Calculated properties

| Crystal | Symmetry | Case | Functional | Remark | Result |
|---|---|---|---|---|---|
| orthorhombic KTlSeS | Ima2 | - | MS-B86bl | - | heat of formation -0.61 eV per atom |
| cubic ZrOsIrAl | F-43m | - | PET-OMAD-S (machine-learned potential) | - | VRH shear modulus G 105.8 GPa; modulus of elasticity (Hill average) 273.4 GPa; single-crystal elastic constant C11 347.1 GPa; single-crystal elastic constant C12 156.3 GPa; single-crystal elastic constant C44 113.3 GPa; ν_H 0.293 |
| hexagonal CaCdSi | P63/mmc | - | DFT (PBEsol) | - | V/N 22.4 Å^3/atom |
| rhombohedral SrAu | R-3m | - | hybrid DFT (HSE06) | - | heat of formation -0.58 eV per atom |
| tetragonal SnGe4C | I-4m2 | 3 GPa | DFT (r2SCAN) | without LO-TO splitting | maximum zone-center phonon frequency (no LO-TO splitting) 511 cm^-1 |
| Ag3Co3SeS5 | Cm | - | B3PW91 | doubtful: it includes the strain energy of another functional's geometry | energy relative to the composition-weighted average of AgCoS2 and AgCoSe2 in their R-3m forms 6.762 meV/atom |
| rhombohedral Mg2Cd3S4Te | R3m | fixed Mg2Zn3S4Te cell | hybrid DFT (HSE06) | - | calculated min. direct gap 1.425 eV |
| Sc2TiInO | P4/mmm | on the lattice of Sc2TiAlO | DFT (PBEsol) | - | calculated energy band gap 0.00 eV |
| trigonal K2PbSnBi2 | P3m1 | - | DFT (PBEsol) | - | single-crystal elastic constant C44 12.11 GPa; ν_H 0.269; longitudinal wave velocity of the polycrystalline aggregate 2.418 km s⁻¹; isotropic aggregate V_S 1.359 km s⁻¹; Debye temperature Θ_D from the average sound velocity 133.5 K |
| rhombohedral Ga3AlBP5 | R3m | - | r²SCAN+SOC | doubtful: it includes the strain energy of another functional's geometry | heat of formation -0.39 eV per atom |
| orthorhombic BaSeBr | Immm | - | B3PW91 | - | calculated energy band gap 3.05 eV |
| rhombohedral Al7As2Sb5 | R3m | - | rVV10 | doubtful: it includes the strain energy of another functional's geometry | heat of formation -0.22 eV per atom |
| LaTiGaGe2 | I-4m2 | - | DFT (r2SCAN) | - | heat of formation -0.64 eV per atom |
| monoclinic K2Li2TiSe4 | C2/m | - | hybrid DFT (HSE06) | - | V/N 23.2 Å^3/atom |
| SnSiO4 | I41/a | - | DFT (r2SCAN) | without LO-TO splitting | maximum zone-center phonon frequency (no LO-TO splitting) 910 cm^-1 |
| zinc-blende ZnS | F-43m | +2% biaxial strain in the (110) plane | PET-MAD-S 1.6 (machine-learned potential) | - | strain energy per atom 6.825 meV/atom; mean in-plane stress σ_∥ (positive = tensile) 2.764 GPa |